Calculated properties

a-SiO2 with an OH site density of 4.1 sites/nm², reaction O-H* + AlEt3 → O-AlEt2* + C2H6 (AlEt3 = triethylaluminium) at a full inhibitor layer of (dimethylamino)trimethylsilane (bound by SiMe3(NMe2) + H* → SiC3H9* + C2H7N; 2.8 per nm²), less one molecule per cell,, at a gas pressure of 10 Pa, in a 1.45 nm² simulation cell
functional: transition-state theory on optB88-vdW//r2SCAN+rVV10
remark: not checked against measurements; one patch of a glass that a learned potential made; the slab has a lower form; with estimated vibrations
Arrhenius activation energy of the surface reaction starting from the adsorbed state at 250 °C: 0.67 eV
log10 of the rate constant from the adsorbed state in s⁻¹ at 250 °C: 6.6
log10 k_r (reverse reaction, k_r in s⁻¹) at 250 °C: -11.7
E_a for desorption of the gaseous product (Arrhenius, 250 °C): 0.32 eV
log10 of the first-order rate constant for desorption of the gaseous product in s⁻¹ at 250 °C: 11.5
log10 of the probability of reaction per gas-surface collision at 250 °C: -1.7

clean (0001) facet of Ru, reaction HfCp(NMe2)3 → C11H22HfN3* + H* (by C-H scission; HfCp(NMe2)3 = (cyclopentadienyl)tris(dimethylamido)hafnium) at a full inhibitor layer of benzaldehyde (bound by benzaldehyde → C7H5O* + ½ H2; 2.5 per nm²), at a gas pressure of 10 Pa, in a 1.57 nm² simulation cell
functional: transition-state theory on r2SCAN+rVV10
remark: not checked against measurements; with estimated vibrations
Arrhenius activation energy of the surface reaction starting from the adsorbed state at 250 °C: 1.08 eV
log10 of the forward prefactor in s⁻¹ at 250 °C, with the adsorbed state as the initial state: 8.4
log10 of the rate constant from the adsorbed state in s⁻¹ at 250 °C: -2.1
log10 of the probability of reaction per gas-surface collision at 250 °C: -12.5

amorphous Si3N4 with 4.3 NH2 and 4.3 NH per nm², reaction [C6H4N3]* + HfCp(NMe2)3 → NMe2* + [C6H4N3]Hf(C5H5)(NMe2)2 (HfCp(NMe2)3 = (cyclopentadienyl)tris(dimethylamido)hafnium) at a full inhibitor layer of benzotriazole (bound by benzotriazole + NH2* → C6H4N3* + NH3; 3.4 per nm²), 1.16 nm² cell, gas at 10 Pa
functional: transition-state theory on rev-vdW-DF2//r2SCAN+rVV10
remark: not checked against measurements; from a constrained structure, not a true saddle; its edge-sharing tetrahedra may be unusually reactive; one patch of a glass that a learned potential made; the slab has a lower form; with estimated vibrations
Arrhenius activation energy of the surface reaction starting from the adsorbed state at 250 °C: 5.10 eV
log10 of the rate constant from the adsorbed state in s⁻¹ at 250 °C: -38.1
log10 of the probability of reaction per gas-surface collision at 250 °C: -51.8

bare Mo(110), reaction IiPr → C9H15N2* + H* (by C-H scission; IiPr = 1,3-diisopropylimidazol-2-ylidene), 1.12 nm² cell, gas at 10 Pa
functional: transition-state theory on optB88-vdW//r2SCAN+rVV10
remark: r2SCAN+rVV10 missed its lab check on sticking probabilities
Arrhenius activation energy of the surface reaction starting from the adsorbed state at 250 °C: 0.66 eV
log10 of the rate constant from the adsorbed state in s⁻¹ at 250 °C: 6.0
log10 k_r (reverse reaction, k_r in s⁻¹) at 250 °C: 2.6
log10 of the probability of reaction per gas-surface collision at 250 °C: 0.0

a-Al2O3 with an OH site density of 7.2 sites/nm², reaction O-H* + SiH3Cl → O-SiH3* + HCl, at a gas pressure of 10 Pa, in a 1.11 nm² simulation cell
functional: transition-state theory on optB88-vdW//r2SCAN+rVV10
remark: r2SCAN+rVV10 missed its lab check on sticking probabilities; a higher saddle may lie on the way; includes a surface proton's move; one patch of a glass that a learned potential made; other bonds change too; the saddle may be that of another motion; the slab has a lower form
Arrhenius activation energy of the surface reaction starting from the adsorbed state at 250 °C: 0.71 eV
log10 of the rate constant from the adsorbed state in s⁻¹ at 250 °C: 5.7

bare W(110), reaction HfCl4 → HfCl3* + Cl* at a full inhibitor layer of diethyl disulfide (bound by Et2S2 → 2 C2H5S*; 2.7 per nm²), less one molecule per cell,, 1.48 nm² cell, gas at 10 Pa
functional: transition-state theory on rev-vdW-DF2//r2SCAN+rVV10
remark: not checked against measurements; from a constrained structure, not a true saddle; the inhibitors move aside, over an unknown barrier; the rate leaves out the wait in a deeper state, so may be far too fast; the top may be a constrained point on the way into the layer; with estimated vibrations
Arrhenius activation energy of the surface reaction starting from the adsorbed state at 250 °C: 0.07 eV
log10 of the rate constant from the adsorbed state in s⁻¹ at 250 °C: 11.4
log10 k_r (reverse reaction, k_r in s⁻¹) at 250 °C: -3.5
log10 of the probability of reaction per gas-surface collision at 250 °C: -1.3

Cu2O(100) with 5.6 bridging OH/nm² (model of native copper oxide), reaction C4H10O3P* + H2O → BuPO3H2 + OH* at a full inhibitor layer of butylphosphonic acid (bound by BuPO3H2 + OH* → PC4H10O3* + H2O; 5.6 per nm²), at a gas pressure of 10 Pa, in a 1.43 nm² simulation cell
functional: transition-state theory on optB88-vdW//r2SCAN+rVV10
remark: r2SCAN+rVV10 missed its lab check on layers' densities and losses; a higher saddle may lie on the way
Arrhenius activation energy of the surface reaction starting from the adsorbed state at 250 °C: 1.30 eV
log10 of the rate constant from the adsorbed state in s⁻¹ at 250 °C: -2.7
log10 k_r (reverse reaction, k_r in s⁻¹) at 250 °C: 9.4
log10 of the probability of reaction per gas-surface collision at 250 °C: -15.8

bare TiN(100), reaction [C2H5O]* + MoO2Cl2 → Cl* + [C2H5O]MoO2Cl at a full inhibitor layer of ethanol (bound by EtOH → C2H5O* + ½ H2; 6.7 per nm²), 1.78 nm² cell, gas at 10 Pa
functional: transition-state theory on optB88-vdW//r2SCAN+rVV10
remark: not checked against measurements; its electronic state is in doubt; the adsorbed precursor is ionized, so this holds only at about one per cell; with estimated vibrations
Arrhenius activation energy of the surface reaction starting from the adsorbed state at 400 °C: 1.70 eV
log10 of the rate constant from the adsorbed state in s⁻¹ at 400 °C: -2.2

a-TiO2 with an OH site density of 4.1 sites/nm², reaction [C6H6N]* + MoCl5 → Cl* + [C6H6N]MoCl4 at a full inhibitor layer of aniline (bound by aniline + OH* → C6H6N* + H2O; 2.7 per nm²), at a gas pressure of 10 Pa, in a 1.46 nm² simulation cell
functional: transition-state theory on optB88-vdW//r2SCAN+rVV10
remark: not checked against measurements; from a constrained structure, not a true saddle; its electronic state is in doubt; one patch of a glass that a learned potential made; the products lie above the transition state; with estimated vibrations
Arrhenius activation energy of the surface reaction starting from the adsorbed state at 400 °C: 0.14 eV
log10 of the rate constant from the adsorbed state in s⁻¹ at 400 °C: 12.1

amorphous MoO3 slab with a surface OH density of 4.1 per nm², modeling the native oxide on molybdenum, reaction O-H* + MoCl5 → O-MoCl4* + HCl at a full inhibitor layer of aniline (bound by aniline + OH* → C6H6N* + H2O; 2.7 per nm²), less one molecule per cell,, at a gas pressure of 10 Pa, in a 1.46 nm² simulation cell
functional: transition-state theory on r2SCAN+rVV10
remark: not checked against measurements; from a constrained structure, not a true saddle; one patch of a glass that a learned potential made; the constraint may raise the top; with estimated vibrations
Arrhenius activation energy of the surface reaction starting from the adsorbed state at 400 °C: 1.07 eV
log10 of the forward prefactor in s⁻¹ at 400 °C, with the adsorbed state as the initial state: 13.2
log10 of the rate constant from the adsorbed state in s⁻¹ at 400 °C: 5.2
log10 k_r (reverse reaction, k_r in s⁻¹) at 400 °C: 9.8
log10 of the probability of reaction per gas-surface collision at 400 °C: -0.1

bare Cu(111), reaction RuO4 → RuO3* + O* at a full inhibitor layer of 1,3-dimethylimidazol-2-ylidene (bound by IMe → C5H7N2* + ½ H2; 3.4 per nm²), 1.48 nm² cell, gas at 10 Pa
functional: transition-state theory on r2SCAN+rVV10
remark: not checked against measurements; the inhibitors move aside, over an unknown barrier; with estimated vibrations
Arrhenius activation energy of the surface reaction starting from the adsorbed state at 250 °C: 0.91 eV
log10 of the forward prefactor in s⁻¹ at 250 °C, with the adsorbed state as the initial state: 13.2
log10 of the rate constant from the adsorbed state in s⁻¹ at 250 °C: 4.4
log10 k_r (reverse reaction, k_r in s⁻¹) at 250 °C: 6.0
log10(forward TOF / s⁻¹) at 250 °C, without the back reaction: 4.0

a-HfO2 with an OH site density of 6.7 sites/nm², reaction O-[C6H15Si]* + HfCp(NMe2)3 → O-Hf(C5H5)(NMe2)2* + [C6H15Si]NMe2 (HfCp(NMe2)3 = (cyclopentadienyl)tris(dimethylamido)hafnium) at a full inhibitor layer of butyl(dimethylamino)dimethylsilane (bound by SiMe2(nBu)(NMe2) + H* → SiC6H15* + C2H7N; 2.5 per nm²), at a gas pressure of 10 Pa, in a 1.19 nm² simulation cell
functional: transition-state theory on r2SCAN+rVV10
remark: not checked against measurements; from a constrained structure, not a true saddle; one patch of a glass that a learned potential made; with estimated vibrations
Arrhenius activation energy of the surface reaction starting from the adsorbed state at 250 °C: 4.35 eV
log10 of the forward prefactor in s⁻¹ at 250 °C, with the adsorbed state as the initial state: 8.1
log10 of the rate constant from the adsorbed state in s⁻¹ at 250 °C: -33.9
log10 of the probability of reaction per gas-surface collision at 250 °C: -46.8